DFT results

crystal & method & remark & adsorption energy, with more negative values meaning stronger binding [eV] & formation energy relative to Co(s), CH4(g) and H2(g) [eV] \\
\hline
Co(EtCp)2 adsorbed on Si-terminated CoSi2(111) & r2SCAN+rVV10//rev-vdW-DF2 & the same calculation in rev-vdW-DF2 missed its lab check & -1.96 & 14.35 \\